{"compound": "Sr2Mg12Ag7", "space_group": "P-6", "method": "r2SCAN", "plasma frequency ωp [eV]": 4.74, "root-mean-square Fermi velocity [×10⁵ m/s]": 6.75, "ρ0 × λ [×10⁻¹⁶ Ω m²]": 16.1, "lowest Drude plasma frequency [eV]": 4.28, "largest principal value of ωp [eV]": 5.56, "resistivity scaling figure of merit ρλ for the best axis [×10⁻¹⁶ Ω m²]": 12.0}